{"formula": "Al3Pt4Y", "sg": "No. 166", "xc": "r²SCAN", "Fermi-level density of states g(EF) in the presence of SOC [per eV per atom]": 0.23, "cohesive energy with SOC [eV/atom]": 5.58}
{"formula": "ZnCa2P2", "sg": "No. 14", "xc": "r²SCAN", "hydrostatic pressure coefficient of the energy gap [meV/GPa]": -27.5, "theoretical hydrostatic deformation potential of the gap (dE_g/dlnV) [eV]": 1.63, "theoretical V(∂Eg^dir/∂V) [eV]": 1.63, "incompressibility K [GPa]": 59.3}
{"formula": "ScIn2NpO8", "sg": "Cmmm", "xc": "r²SCAN", "electron effective mass along b [m0]": 26}
{"formula": "MnCuTlCl6", "sg": "No. 5", "xc": "r2SCAN+U+rVV10", "ΔEf [eV/atom]": -1.0}
{"formula": "Sr2PdGa3Sn4", "sg": "P-4m2", "xc": "r²SCAN", "Fermi-level density of states g(EF) in the presence of SOC [per eV per atom]": 0.40}
{"formula": "SrAgTeBr", "sg": "R-3m", "xc": "r2SCAN+rVV10", "electron band mass [m0]": 0.26}
{"formula": "BiBa4P", "sg": "No. 123", "xc": "r2SCAN+rVV10", "average volume of barium atoms by Bader partitioning [Å3]": 34.4, "average volume of bismuth atoms by Bader partitioning [Å3]": 67.6, "average volume of phosphorus atoms by Bader partitioning [Å3]": 44.4}
{"formula": "LaB5O9", "sg": "No. 14", "xc": "r²SCAN", "44 component of the elastic stiffness tensor in Voigt notation [GPa]": 64.2, "55 component of the elastic stiffness tensor in Voigt notation [GPa]": 46.2, "66 component of the elastic stiffness tensor in Voigt notation [GPa]": 50.3, "15 component of the elastic stiffness tensor in Voigt notation [GPa]": 19.5, "25 component of the elastic stiffness tensor in Voigt notation [GPa]": 5.4, "35 component of the elastic stiffness tensor in Voigt notation [GPa]": -5.3}